Calculated properties

Calculations on lone gold atom on a free-standing one-layer 1T-HfS2 membrane with one missing S atom in the top face (relaxed adsorption geometry, approach from above) with r2SCAN+rVV10 yield a Bader charge of Au of -0.60 e and a shortest Au-Hf distance of 2.80 Å.
Calculations on one F atom replacing one O atom in amorphous In-Ga-Zn oxide (In:Ga:Zn atomic ratio 2:3:1) (E_F − E_CBM = 0, vs. ½F2 and ½O2) with DFT-r2SCAN (remark: a learned potential made the glass; not checked against measurements) yield a standard deviation over sites of the formation energy (charge +1) of 0.46 eV.
With rev-vdW-DF2, we obtain for Ge_B defect in a freestanding h-BN monolayer a most stable charge with Fermi level in mid gap of 0.00 e.
Calculations on a Cl atom (in AlCl2; bonded to Al, and to Al of the surface) of reacted AlCl3 (split into AlCl2 (on Al and N) and Cl (on Al)) on bare (10-10) face of AlN (surface concentration Γ = 1.08 nm⁻²) with r2SCAN ΔSCF on r2SCAN+rVV10 geometries (remark: not checked against measurements; other products may be lower) yield a core-level Cl 2p3/2 binding-energy shift (relative to Cl bonded to Al in gaseous AlCl3) of -1.26 eV, an initial-state part of the Cl 2p3/2 shift (relative to Cl bonded to Al in gaseous AlCl3) of 0.38 eV and a final-state (screening) part of the Cl 2p3/2 shift (relative to Cl bonded to Al in gaseous AlCl3) of -1.64 eV.
Calculations on a free-standing 1.12 nm thick (110) film of molybdenum (Mo) (space group Im-3m, no. 229) (5 layers of atoms, upper face decorated with ordered fluorine adatoms (7.1 nm⁻²), J ∥ [1-1-1], T = 300 K) with RPBE on rescaled r2SCAN geometries (remark: not checked against measurements) yield a ballistic conductance per width (Fermi level shifted by -0.2 eV) of 15.2 G₀/nm, a ballistic conductance per width (Fermi level shifted by -0.1 eV) of 15.5 G₀/nm, a ballistic conductance per width (Fermi level shifted by +0.1 eV) of 15.2 G₀/nm and a ballistic conductance per width (Fermi level shifted by +0.2 eV) of 16.0 G₀/nm.
With HSE06//r2SCAN+rVV10, we obtain for the surface obtained by adsorbing 0.9 HCl per nm² on the bare (101) face of anatase TiO2 (1.16 nm² surface cell) a shift of the vacuum level from the unmodified surface (against the potential deep in the slab) of 0.31 eV.
Calculations on the reaction CH3N(CH2)CH3* → CH3N(CH2)CH2* + H* on Ni(111) with optB88-vdW//rev-vdW-DF2 (remark: not checked against measurements) yield a reaction energy (each species adsorbed separately) of 0.05 eV.
With harmonic transition-state theory on rev-vdW-DF2, we obtain for the reaction Ta(NH)F* + H* → Ta(NH)* + HF* on N-terminated ε-TaN(10-11) (remark: this method missed its lab check on barriers; a reactant or product has no intact minimum) a log10 of the forward rate constant in s⁻¹ (200 °C, per site at unit coverages) of -26.2, a log10 of the forward rate constant in s⁻¹ (300 °C, per site at unit coverages) of -19.1 and a log10 of the forward rate constant in s⁻¹ (400 °C, per site at unit coverages) of -14.2.